Zn$_4$S$_3$O in P$\bar{4}$3m | PET-OMAD-S (machine-learned potential) | formation energy referenced to the F$\bar{4}$3m phases of ZnS and ZnO 63.75 meV/atom